First-principles data

Formula  Symmetry  Case  Method  Calculated energy gap [eV]  experiment
BaAg2SnSe4  I222, #23  -  HSE06  0.96  band gap 1.42 eV (orthorhombic)
O  I4/mmm  -  r2SCAN+D4  2.89  -
Rb2CrI4  Cmce, #64  -  r2SCAN+rVV10  0.32  -
KCuZnTe2  I-4m2, #119  -  HSE06  1.86  -
KBi(SeO4)2  R-3, #148  -  r2SCAN  3.81  -
potassium hexafluorophosphate  Cmc21, #36  start: r²SCAN  GW (G0W0 from r2SCAN)  13.26  -
UPtAs  P3m1, #156  -  r2SCAN  0.00  -
LaAu3O6  P-3m1, #164  -  HSE06  3.03  -